First-principles data

reaction Al(EtCp)(CH3)* → Al(CH3)* + (EtCp)* on Al-terminated NiAl(100) by harmonic transition-state theory on RPBE//rev-vdW-DF2 -> base-10 logarithm of the per-site reverse rate constant in s⁻¹ at 300 °C and unit coverages -2.9
reaction Rh(C2H4)2(Cp)* → Rh(C2H4)(Cp)* + C2H4* on Rh(100) by harmonic transition-state theory on RPBE//rev-vdW-DF2 (remark: a bond is so stretched that an adsorbate may be little more than its pieces; a pose with a barely broken bond is lower; an earlier saddle may be higher) -> base-10 logarithm of the per-site reverse rate constant in s⁻¹ at 300 °C and unit coverages 2.4
dissociation of adsorbed CH3CH2OH into adsorbed CH2CH2OH and H on O-precovered Mo(110) (10.7 O atoms per nm²), 1.12 nm² of surface per periodic cell by harmonic transition-state theory on r2SCAN+rVV10//rev-vdW-DF2 (remark: the same calculation in rev-vdW-DF2 missed its lab check on clean surfaces' barriers; the layer rearranges into a lower form than its reference; the layer has a lower arrangement that the search missed; the layer rearranges into a higher form than its reference, and a lower one may exist) -> base-10 logarithm of the per-site reverse rate constant in s⁻¹ at 300 °C and unit coverages 3.5
dissociation of adsorbed cyclo[CH2CH2CH2CH2CH2] into cyclo[CH2CH2CH2CH2CH]* and H* on Ir(100) by harmonic transition-state theory on RPBE//rev-vdW-DF2 -> base-10 logarithm of the per-site reverse rate constant in s⁻¹ at 300 °C and unit coverages 7.3, log₁₀ of the surface reaction probability per collision from the gas phase at 300 °C -9.8